HSE06-D3(BJ)//r2SCAN+rVV10 gives the reaction O-Co(C5H5)* + H2 → O-CoH* + CpH (co-reactant's ligand exchange; following O-H* + CoCp2 → O-Co(C5H5)* + CpH; the grafted Co is bonded to one O and one OH of the surface) on α-cristobalite SiO₂(101) with 4.9 single Si-OH groups per nm² (1.63 nm² cell) (remark: r2SCAN+rVV10 missed its lab check on barriers; a spin crossing wasn't calculated; the reference surface isn't in its lowest form) a transition-state energy relative to the adsorbed state of 0.88 eV, an activation energy of the reverse reaction starting from the adsorbed products of 0.30 eV and an overall kinetic barrier for reaction and desorption (largest cumulative climb between any state and a later one) of 1.03 eV.
r²SCAN predicts that Al on Hf's site next to a vacancy of O in monoclinic HfO2 (P21/c) (on the O site with 4 Hf neighbours at a mean 2.20 Å, net spin 0 μB at charge -1 and 1 μB at charge -2) (remark: the pair isn't bound at some charges; one charge would lose its carrier to a band; such barriers missed their lab check, and real ones can be far lower) has a classical activation energy for electron capture at charge -1, from the CC diagram of 0.25 eV.
HSE gives Ta on Zr's site next to interstitial H in monoclinic ZrO2 (P21/c) (charge -1, spin 1/2, about C1 symmetry, nucleus: Ta with 1 H at 1.81 Å and 7 O at 2.07 to 2.32 Å, part of the defect and with the most spin) an atomic spin population (Voronoi partitioning) of 0.683 electrons, a s contribution to the site's PAW-sphere spin magnetisation of 0.077 electrons, a p-projected spin magnetization within the atom's PAW sphere of 0.001 electrons, an atomic d spin population ρd (PAW sphere) of 0.681 electrons and a f-electron spin density integrated over the atomic PAW sphere of 0.001 electrons.
r²SCAN gives an O vacancy with 2 N in place of 2 O beside it near the interface of amorphous ZrO2 on amorphous Al2O3 (0.1 Å into the amorphous Al2O3 from interface 1) (remark: one site in one model; a metastable level in HSE06; the defect moves or rebonds away from this site; includes a wider rearrangement of the stack; the same calculation in HSE06 missed its lab check) an E(+1/0) − EV, with EV of amorphous ZrO₂ of 1.65 eV.
rev-vdW-DF2 predicts that adsorbed CH₃CHC on Ir(100) (remark: this method missed its lab check) has an energy of formation from CH₄(g) and H₂(g) of 1.74 eV.
ωB97X-D3(BJ) predicts that the product complex of the gas-phase ligand exchange Rh(hfac)(CO)2 + SiH2Cl2 → RhCl(CO)2 + SiH2ClOC(CF3)(CHC(CF3)(O)) (singlet; hfac: hexafluoroacetylacetonate) has a ΔS with respect to the free reactants at 298 K and 1 bar of -175.4 J/(mol K), a length of the extra rhodium-chlorine bond connecting the two reaction partners of 2.39 angstrom, a Mayer bond order of the additional Rh–Cl bond between the two reactants of 0.48 and a Hirshfeld charge of the first reactant fragment of 0.20 e.
r²SCAN predicts that substitutional Hf on the Al site neighboring substitutional Si on the Al site in AlN (charge 0, C1 symmetry) has an interatomic distance d_Si–N from the defect Si, averaged over 3 adjacent N atoms of 1.827 angstrom and a net spin magnetic moment of 0 Bohr magnetons.
r²SCAN predicts that substitutional Al on the Y site neighboring substitutional Zr on the Y site in cubic O₃Y₂ (Ia3̄) (charge +1, on the Y site with 6 O at 2.28 Å and the Y site with 6 O at 2.25 to 2.33 Å) (remark: such values missed their lab check, which had only other elements) has an initial-state EB(defective) − EB(pristine) for Y 3d, averaged over 2 atoms 2.9 Å from the defect center of 0.41 eV, an initial-state Y 3d core-level binding energy shift relative to the pristine crystal for an atom 3.9 Å from the defect center of 0.61 eV, an initial-state Y 3d core-level binding energy shift relative to the pristine crystal for an atom 4.2 Å from the defect center of 0.43 eV and an initial-state Y 3d core-level binding energy shift relative to the pristine crystal for an atom 4.6 Å from the defect center of 0.35 eV.
r2SCAN on HSE06 geometries predicts that substitutional O on the N site neighboring substitutional O on the N site in hexagonal BN (at the measured lattice, charge -1, spin 1/2, about C1 symmetry, nucleus: B with 1 O at 1.41 Å, 1 N at 1.58 Å and 1 B at 1.63 Å, with the most spin) (remark: the sign means little, as η is near 1) has a nuclear quadrupole coupling constant of ¹¹B of 2.18 MHz.
PBEsol ΔSCF on r2SCAN+rVV10 geometries gives a Cl atom (in Cl2HSi; bonded to Si) of reacted SiHCl3 (split into Cl2HSi (on Al) and Cl (on Al)) on adsorbate-free Al(111) (coverage 0.91 per nm²) (remark: its lab check passed, but had no case like this; other products may be lower) a Cl 2p3/2 core-level binding energy relative to EF (calibrated against one experimental peak) of 199.31 eV.
HSE gives Ag on Ga's site in zinc-blende GaAs (F-43m) (in its lowest form at each charge) a ΔEf (q = -2, EF = E_VBM) at a hydrostatic volume change ΔV/V0 = -1.5% of 51 meV, a ΔEf (q = -2, EF = E_VBM) at a hydrostatic volume change ΔV/V0 = +1.5% of -52 meV, a formation energy relative to the unstrained crystal at -2% biaxial strain in the (001) plane, most stable orientation, defect charge -2, Fermi energy at the valence band edge of -98 meV, a formation energy relative to the unstrained crystal at +2% biaxial strain in the (001) plane, most stable orientation, defect charge -2, Fermi energy at the valence band edge of -368 meV, a formation energy at -1% strain under [110] uniaxial stress relative to the unstrained crystal, charge state -2, energetically most favourable orientation, Fermi level at the valence band maximum of -102 meV and a formation energy at +1% strain under [110] uniaxial stress relative to the unstrained crystal, charge state -2, energetically most favourable orientation, Fermi level at the valence band maximum of -89 meV.
r²SCAN predicts that Ir on Pb's site in Pb2ZrTiO6 (R3m) (on the 3a site with 9 O neighbours at a mean 2.77 Å) has a r_min(Ir–O), charge state q = 0 of 1.99 angstrom, a distance of the Ir atom from the lattice site, charge 0 of 1.49 angstrom, a r_min(Ir–O), charge state q = -1 of 2.08 angstrom and a distance of the Ir atom from the lattice site, charge -1 of 1.60 angstrom.
HSE06 on r2SCAN geometries gives a Zn atom (bonded to 4 O; to 5 O without the defect; 2.86 Å from the defect) at interstitial H (charge -1; as H on metal; nearest metals Ga at 1.6 Å, In at 2.1 Å, Zn at 2.9 Å, Zn at 3.4 Å and Zn at 3.4 Å) in amorphous phase of In-Ga-Zn-O with 1:2:1 cation stoichiometry (remark: such values missed their lab check; a learned potential made the glass; usually not the lowest form at this charge; includes a lasting rearrangement of the glass) a zinc-67 quadrupolar coupling C_Q of -14.8 MHz.
ωB97X-D3(BJ) gives the prereaction complex for gas-phase formation of Mo(CH₃O)I₃ and HI from MoI₄ and CH₃OH by protonolysis (triplet) a r_H–I (bond formed during the reaction) of 2.83 angstrom and a MBO of the H–I bond that forms in the reaction of 0.03.
r²SCAN gives N on O's site near the interface of amorphous HfO2 on amorphous InGaZn4O7 (4.0 Å into the amorphous InGaZn4O7 from interface 2, at a site bonded to 1 Ga + 2 Zn, Fermi level at the VBM of amorphous InGaZn4O7, against N2 molecules and O2 molecules) (remark: one site in one model; not converged with the cell's size; not checked against measurements) a formation energy (q = +2) of 2.47 eV and a formation energy (q = -1) of 5.74 eV.
r2SCAN ΔSCF on r2SCAN+rVV10 geometries gives an F atom (bonded to Cl) of intact adsorbed ClF3 on pristine MgO(100) (coverage 0.71 per nm²) (remark: its lab check passed, but had no case like this; at best metastable, as a reacted form is lower; less sure, as electrons probably drifted into a level that the hole pulls down) a F 1s core-level binding energy (CLBE, from the surface's pre-adsorption vacuum level, aligned to one measured peak) of 688.43 eV.
LAK on r2SCAN geometries gives an O atom (bonded to 1 In and 3 Zn; 2.81 Å from the defect) at an O vacancy with one H 3.6 Å away (charge -1; as H on metal; the missing O was bonded to 4 Zn; the metals nearest to the vacant site are Zn at 1.6 Å, In at 1.6 Å, Zn at 1.9 Å, Zn at 3.3 Å and Zn at 3.5 Å) in amorphous phase of In-Ga-Zn-O with 1:3:6 cation stoichiometry (remark: such values missed their lab check; a learned potential made the glass; metals trap two of the electrons, and in HSE06 such forms are almost never as stable as charge +1) a ¹⁷O C_Q of -1.46 MHz.
r2SCAN with HSE06 band edges predicts that substitutional Pt on the Al site in zinc-blende AlP (in the growth that favours it most, with chemical potentials relative to the elements of -1.29 eV for Pt and -0.95 eV for Al) (remark: an unsure finite-size correction; not checked against measurements) has an E_form at the VBM (q = -3) of 9.49 eV.
LAK ΔSCF on r2SCAN geometries gives a Ga atom (with a share of the trapped electrons; neighbours O at 1.87, 1.90 and 1.94 Å; nearest metal Ga at 2.51 Å; 1.76 Å from the defect) at an O vacancy (charge 0; the missing O was bonded to 2 Ga and 1 Zn; nearest metals Ga at 1.6 Å, Ga at 1.8 Å, Zn at 2.5 Å, Zn at 3.0 Å and Zn at 3.4 Å) in amorphous ternary oxide containing gallium and zinc in a mole ratio of 1 to 5 (remark: not checked against measurements; a learned potential made the glass) a Ga 2p core-level shift (CLS) from the mean Ga binding energy in the pristine film of -0.26 eV.
RPBE//rev-vdW-DF2 gives the reaction Rh(EtCp)(chd)* + O* → Rh(EtCp)* + cyclo[CH(O)CHCH2CH2CHCH]* on Rh(211) precovered with 7.9 O per nm² (1.78 nm² cell, chd: 1,3-cyclohexadiene) (remark: the layer rearranges into a higher form than its reference, and a lower one may exist; an adsorbate's ring lies on the surface, and has nearly left its metal; the barrier may be too high, as the path starts above the reactants' lowest state; the barrier may be too low, as DFT didn't follow the whole path; DFT didn't follow the whole path) an E_act vs. separately adsorbed reactants of 2.98 eV.
r2SCAN+rVV10 gives an isolated In atom on pristine W₂N(001) (tetragonal, prototype β-Mo₂N) (remark: this method missed its lab check on barriers; the slab's magnetism may be an artefact; the surface is metastable, as it has a lower form) a lowest hopping diffusion barrier of 0.732 eV.
LAK on r2SCAN geometries predicts that an H atom (of a hydroxyl; nearest O at 0.969 and 2.34 Å; its O has Zn at 2.12 Å (which has 4 O), In at 2.21 Å (6 O), In at 2.27 Å (4 O)) at an O vacancy holding two H (charge +2; as one H on metal and a hydroxyl; the missing O was bonded to 1 In and 3 Zn; nearest metals In at 1.9 Å, Zn at 2.2 Å, Zn at 2.2 Å, Zn at 2.3 Å and In at 3.3 Å) in amorphous ternary oxide containing indium and zinc in a mole ratio of 1 to 3 (remark: such values missed their lab check, which had only other elements; a learned potential made the glass) has a ²H C_Q of 0.291 MHz and a ηQ of 0.03.
r2SCAN molecular dynamics predicts that the recoil ejection of Mo from the surface of single-layer MoS₂ in which S has been replaced by F at a density of 1.4 per square nanometre (kick along the outward normal to the Mo atom, which has 5 Mo-S and 1 Mo-F bonds to the surface and lies 1.58 Å below the highest atom, 1.40 nm² cell at 0 K, one trajectory after a recoil of 17.59 eV) has a Mo kinetic energy perpendicular to the surface at 95.71 fs of 3.46 eV, a Mo kinetic energy perpendicular to the surface at 115.32 fs of 2.15 eV, a Mo kinetic energy perpendicular to the surface at 144.74 fs of 1.27 eV, a Mo kinetic energy perpendicular to the surface at 180.7 fs of 0.68 eV and a Mo kinetic energy perpendicular to the surface at 226.47 fs of 0.46 eV.
GGA-PBEsol gives the band of the bend of NH bonded to two Si (the highest in wavenumber of 3 such; one mode per cell) at the reacting site after the step N-H* + HfBr4 → N-HfBr3* + HBr on β-Si₃N₄(0001) with NH₂ and NH coverages of 6.0 and 6.0 nm⁻² (1.5 nm² cell) (remark: such values missed their lab check in r2SCAN+rVV10; the product may have lower forms) a harmonic frequency of 1265 1/cm.